DFT results

Q: What does r2SCAN+rVV10 give for La3AuS6 in P-1?
A: The bulk/shear modulus ratio is 3.02, the speed of longitudinal sound waves is 4.07 km/s, the transverse elastic wave velocity vt is 1.95 km/s, the mean sound speed is 2.19 km/s, the TD is 222 K and the theoretical minimum κL is 0.51 W/(m K).

Task: estimate the r2SCAN result for Hf3Zn2Al4 intermetallic in C2/m, No. 12 (remark: metallic, and in good metals electrons carry most of the heat).
Answer: bulk/shear modulus ratio 1.36, speed of longitudinal sound waves 5.39 km/s, transverse elastic wave velocity vt 3.28 km/s, mean sound speed 3.62 km/s, TD 419 K and theoretical minimum κL 1.0 W/(m K)

Task: estimate the r2SCAN result for Yb2ZnOsO6 (ytterbium zinc osmium oxide) in C2/m, No. 12.
Answer: bulk/shear modulus ratio 3.53, speed of longitudinal sound waves 4.79 km/s, transverse elastic wave velocity vt 2.17 km/s, mean sound speed 2.45 km/s, TD 321 K and theoretical minimum κL 0.99 W/(m K)

Q: What does r2SCAN give for Gd2Ge2O7 in P1?
A: The bulk/shear modulus ratio is 2.54, the speed of longitudinal sound waves is 5.27 km/s, the transverse elastic wave velocity vt is 2.68 km/s, the mean sound speed is 3.00 km/s, the TD is 380 K and the theoretical minimum κL is 1.1 W/(m K).

Q: What does r2SCAN give for Tm2OsB6 (thulium osmium boride) in Pbam, No. 55 (remark: metallic, and in good metals electrons carry most of the heat)?
A: The bulk/shear modulus ratio is 1.08, the speed of longitudinal sound waves is 6.94 km/s, the transverse elastic wave velocity vt is 4.47 km/s, the mean sound speed is 4.91 km/s, the TD is 670 K and the theoretical minimum κL is 1.9 W/(m K).

Task: estimate the r2SCAN result for ordered Mg0.5Hg0.5S in R3m, No. 160.
Answer: bulk/shear modulus ratio 3.40, speed of longitudinal sound waves 4.07 km/s, transverse elastic wave velocity vt 1.87 km/s, mean sound speed 2.11 km/s, TD 217 K and theoretical minimum κL 0.52 W/(m K)

Q: What does r2SCAN give for La5MgZn6 in Immm (remark: metallic, and in good metals electrons carry most of the heat)?
A: The bulk/shear modulus ratio is 2.04, the speed of longitudinal sound waves is 3.47 km/s, the transverse elastic wave velocity vt is 1.89 km/s, the mean sound speed is 2.10 km/s, the TD is 214 K and the theoretical minimum κL is 0.47 W/(m K).

Q: What does r2SCAN give for AlSiCN in P3m1, No. 156?
A: The bulk/shear modulus ratio is 1.38, the speed of longitudinal sound waves is 11.5 km/s, the transverse elastic wave velocity vt is 6.97 km/s, the mean sound speed is 7.70 km/s, the TD is 1050 K and the theoretical minimum κL is 3.0 W/(m K).